Calculations on AuPd6Zn (C2/m, no. 12) with DFT-r2SCAN yield an electric field gradient (EFG) V_zz at gold nuclei of -1.54 ×10²¹ V/m², a η of the EFG at Au of 0.61, a modulus of the gold nuclear quadrupole coupling e²Qq/h of 20.4 MHz and a frequency of the uppermost Au NQR line of 10.8 MHz.
With DFT-r2SCAN, we obtain for La3Pt2Si4 (C2/m, no. 12) an electric field gradient (EFG) V_zz at platinum nuclei of 33.2 ×10²¹ V/m² and a η of the EFG at Pt of 0.02.